First-principles data

Crystal	Space group	Theory	Long-wave birefringence by independent particles	Long-wave refractive index by independent particles	measured
ScOCl	Pmmn	r²SCAN+rVV10 with independent particles and HSE06's gap, at long wavelengths	0.100	1.85	-
Zn₂GeMo₂O₈	P6₃cm	r²SCAN with independent particles and HSE06's gap, at long wavelengths	0.384	2.38	-
Tc₄O₁₁F₆	P1̄	r²SCAN+rVV10 with independent particles and HSE06's gap, at long wavelengths	0.251	2.17	-
Cs₂SeI₆	Fm3̄m	r²SCAN+rVV10 with independent particles and r²SCAN+rVV10's gap, at long wavelengths	0.000	2.89	-
Ba₃HfS₅	I4/mcm	r²SCAN+rVV10 with independent particles and HSE06's gap, at long wavelengths	0.046	2.37	-
Na5AuSb2	R-3m	r²SCAN+rVV10 with independent particles and r²SCAN+rVV10's gap, at long wavelengths	1.076	3.05	-
LiInP₂Se₆	P3̄1c	r²SCAN+rVV10 with independent particles and HSE06's gap, at long wavelengths	0.341	2.70	-
CaInBr3	Cmcm	r²SCAN+rVV10 with independent particles and HSE06's gap, at long wavelengths	0.015	2.03	-
ordered Zr₀.₅Ti₀.₅O₂	I4̄m2	r²SCAN with independent particles and G0W0's gap, at long wavelengths	0.071	2.11	Zr0.5Ti0.5O2 (Pbcn): refractive index 2.2 (film, at 500 nm)
Ra₂TiSnO₆	Fm3̄m	r²SCAN with independent particles and G0W0's gap, at long wavelengths	0.000	2.12	-
NaGa5Ti2O12	Pbam	r²SCAN with independent particles and HSE06's gap, at long wavelengths	0.082	1.95	-
CaSnSiS4	P21	r²SCAN+rVV10 with independent particles and HSE06's gap, at long wavelengths	0.032	2.58	-